Computed values

1. interstitial hydrogen in amorphous indium gallium oxide (In:Ga = 1:5), O-site average, CN(O–Ga) = 4: DFT (r2SCAN) (remark: a learned potential made the glass; not checked against measurements) energy offset from the mean O site, q = +1 0.12 eV
2. monoclinic (P21/c) HfO2, clamped to the polar phase's (101) plane at 0% biaxial strain, in its own lowest orientation: r²SCAN+rVV10 (remark: not checked against measurements; the monoclinic phase is strongly distorted) average ion-clamped dielectric constant ε_∞ 4.53
3. bare Co(0001), surface Co atom (bonded to 9 Co, and to N of the adsorbate; 0.1 Å above the adsorbate-free surface's top heavy atom) beside intact adsorbed aniline, coverage 1.19 per nm²: r²SCAN ΔSCF on r²SCAN+rVV10 geometries (remark: its lab check passed, but had no case like this; about the mean of a spin-split line) Co 2p3/2 relative binding energy (substrate line set to zero) -0.09 eV, Co 2p3/2 CLS in the initial-state approximation, relative to the substrate peak -0.13 eV, final-state contribution to the Co 2p3/2 core-level shift relative to the substrate peak 0.04 eV
4. Pca2₁ Hf₀.₅Zr₀.₅O₂ with 6.25% Ti on the cation sites, (111)-oriented film at -2% biaxial strain, single Hf₁₅Zr₁₅Ti₂O₆₄ special quasirandom structure: r²SCAN+rVV10 volumetric mass density 8.270 g/cm3, effective polar phonon frequency 317 cm-1
5. a-InGaZnO₄ model prepared by cooling at 3 K/ps, In atom (bonded to 5 O; 2.57 Å from the defect) at interstitial H (charge -1; as a hydroxyl; nearest metals In at 2.5 Å, Zn at 2.6 Å, In at 2.6 Å, Ga at 2.8 Å and Zn at 2.8 Å): LAK on r²SCAN geometries (remark: such values missed their lab check, which had only other elements; a learned potential made the glass; it may ionize in a larger cell; metals trap two of the electrons, and in HSE06 such forms are almost never as stable as charge +1) indium-115 quadrupolar coupling C_Q 84 MHz
6. zinc-blende BP [F-43m], Al on B's site, neutral: r²SCAN + T-matrix (remark: not checked against measurements) phonon-scattering resonance frequency f_res 6.1 THz
7. gaseous GaC7H14N3, the monomer of Ga2(C5H8N3)2(Me)4 (C5H8N3 has SMILES C1CN2CC[N-]C2=N1), from the crystal with space group P-1, 2 formula units per primitive cell, hypothetical packing copied from the Al analogue, an ordered model of a disordered crystal: rev-vdW-DF2 total dipole moment 2.78 D
8. Ti(HBr)(NH2)Br adsorbed on N/Ti-terminated TiN(100): rev-vdW-DF2 (remark: some starts fell apart, so it may be short-lived) intramolecular Ti–N bond length of the adsorbed species 2.03 Å, intramolecular N–H bond length of the adsorbed species 1.02 Å
9. SiO₂/Si(001) (model 3), Si atom (bonded to 4 Si at 2.34 to 2.37 Å; 3.9 Å from the defect's centre; 8.8 Å into the Si from the interface) at a Si vacancy (charge 0; 8.8 Å into the Si from the interface) in a stack: HSE06 ΔSCF (remark: atoms' shifts narrowly missed their lab check; one small model of the interface; the frozen core made Si's shifts 12% too large in test molecules) Si 2p chemical shift relative to the same atom in the absence of the defect -0.11 eV
10. pair of neutral He and B atoms in vacuum, lowest electronic state obtained, classical binary collision, repulsive part of the potential only, energy in the centre-of-mass frame: scalar-relativistic ωB97M-V (remark: not checked against measurements) momentum-transfer cross section at 100 eV 0.571 Å², momentum-transfer cross section at 300 eV 0.222 Å², momentum-transfer cross section at 1000 eV 0.0548 Å²
11. In/Ta co-substituted Pca2₁ ZrO₂ (In on 12.5% of cation sites, Ta on 12.5% of cation sites), fully relaxed, single Zr₂₄In₄Ta₄O₆₄ SQS: r²SCAN+rVV10 average transverse effective charge Z*_T of In 3.69 e, average transverse effective charge Z*_T of Zr 5.38 e, average transverse effective charge Z*_T of Ta 6.29 e, average transverse effective charge Z*_T of O -2.64 e
12. amorphous In-Ga-Zn oxide (In:Ga:Zn = 10:1:1), In atom (bonded to 4 O; to 5 O without the defect; 2.05 Å from the defect) at an O vacancy (charge 0; the missing O was bonded to 3 In; nearest metals In at 1.7 Å, In at 2.1 Å, In at 2.1 Å, In at 3.1 Å and In at 3.6 Å): DFT (r2SCAN) (remark: not checked against measurements; a learned potential made the glass; with the core hole its sign may differ) In 1s BE shift (initial state only) vs. mean In BE of the defect-free film 0.27 eV, initial-state contribution to the In 1s binding energy shift, referenced to the same atom with no defect present 0.55 eV
13. [Ni(H₂O)₆]²⁺ + C₅H₇O₂⁻ = [Ni(C₅H₇O₂)(H₂O)₄]⁺ + 2 H₂O (aqueous), ligand, in any protonation state: acetylacetonate: PBE0-D3(BJ)/SMD//B3LYP-D4 with 12 explicit outer waters (remark: the same calculation in ωB97M-V/SMD missed its lab check; the method's mean absolute error on like measurements is 2.2 log units) base-10 logarithm of the binding constant K at 25 °C 10.9
14. H-terminated Si₀.₅Ge₀.₅(100)-(2×1) with one H per dimer atom, reaction Si-H* + AlMe3 → Si-AlMe2* + CH4 (ligand exchange on a hydrogen-ended surface), cell cross-section 1.22 nm² parallel to the surface: ωB97M-V//r²SCAN+rVV10 with a CCSD(T) cluster correction (remark: not checked against measurements; one random arrangement of the alloy) energy barrier measured from the adsorbed state 1.23 eV, TS energy vs. separated reactants 0.67 eV, reverse activation energy from the adsorbed products 1.61 eV, overall energy barrier including desorption (largest rise from any state to a later one) 1.23 eV
15. water-solvated [Ti(C₉H₆NO)(OH)₃(H₂O)] complex, distorted octahedral, singlet, ligand bound by 1 phenolic O and 1 ring N; ligand, in any protonation state: 8-hydroxyquinolinate: B3LYP-D4/C-PCM with no outer waters highest harmonic frequency 3832 cm-1
16. Co grown pseudomorphically on Au(100): DFT (PBEsol) (remark: the same calculation in r2SCAN+rVV10 missed its lab check on wetting) formation energy per atom of monolayer 1 relative to the unstrained bulk metal (negative = wetting) 1.40 eV, formation energy per atom of monolayer 2 relative to the unstrained bulk metal -0.19 eV, formation energy per atom of monolayer 3 relative to the unstrained bulk metal 0.24 eV, first-monolayer wetting energy per unit area relative to the bulk metal (negative = wetting) 2.69 J/m2, adsorption energy per atom of the first monolayer, free-atom reference (positive = exothermic) 4.42 eV, energy per atom to bury the first monolayer beneath the top substrate layer -0.85 eV
17. COS adsorbed on the bare (0001) facet of Ru, coverage 0.99 × 10¹⁴ cm⁻², molecular state: vdW-DF2 (remark: at best metastable, as a reacted form is lower in r2SCAN+rVV10) shortest S(adsorbate)-Ru(surface) bond length 2.65 Å
18. gaseous Mo(NtBu)(OH)2, name: (tert-butylimido)dihydroxomolybdenum: ωB97M-V without VV10//ωB97X-D3(BJ) (remark: a ground state's spin is unsure) total dipole moment 2.22 D
19. TiSi2 [Fddd], S on Si's site at the stacking fault on (001), with a shift of 1/4[110], axes b < a < c: DFT (r2SCAN) (remark: not checked against measurements) segregation energy at the site closest to the fault plane (negative = bound) -0.164 eV
20. O2 on Se's site in free-standing monolayer 1T-HfSe2: hybrid DFT (HSE06) (remark: depends on the cell's size; the same atoms are lower as another defect; a lower bound, as the guest's own compounds aren't counted; not checked against measurements) neutral dopant formation energy in Hf-rich conditions with O₂(g) as the O reference -6.34 eV, neutral dopant formation energy in Se-rich conditions with O₂(g) as the O reference -4.02 eV
21. gaseous SnMe3(NSi2H6), NSi2H6: disilylamido: PBE0-D3(BJ) Sn-C bond length (central atom to ligand) 2.138 Å, Sn-N bond length (central atom to ligand) 2.070 Å, q(Sn) of the central atom, IAO 1.29 e, central-atom Sn charge from Bader charge analysis 1.75 e
22. the reaction Co(PF3)3* → Co(PF3)2* + PF3* on Co/Si-terminated CoSi(100): r²SCAN+rVV10//rev-vdW-DF2 (remark: this method puts whole depositions too far uphill; a bond is so stretched that an adsorbate may be little more than its pieces; the energy of spin polarization is rev-vdW-DF2's; the slab's lower magnetic state isn't used) reaction energy for separately adsorbed reactants and products -1.20 eV
23. β-Si₃N₄(0001) with 6.0 NH₂/nm² and 6.0 NH/nm², band of the symmetric N-H stretch of weakly hydrogen-bonded NH2 bonded to Si (2 modes per cell) at the reacting site after the step N-MoF5* + N2H4 → N-MoF4(NHNH2)* + HF (earlier: MoF6 binds at N-H and loses F as HF; one surface proton had also moved), cell covering 1.5 square nanometres: r²SCAN+rVV10 (remark: such values missed their lab check in r2SCAN+rVV10; the product may have lower forms) harmonic wavenumber of the lowest mode in the band 3490 cm-1, upper end of the band's harmonic frequency range 3511 cm-1
24. gas-phase reaction e + IrO → Ir⁺ + O + 2e: r²SCAN-D4//ωB97X-D3(BJ) (remark: not checked against measurements; a ground state's spin is unsure) thermochemical reaction threshold ΔE(0 K) 13.78 eV